Computed values

crystal, space group, method, remark, magnetic moment per atom [μB/atom]
Cu1 Pr1 S2, P21/c, r2SCAN+rVV10, 4f moments left out, 0.0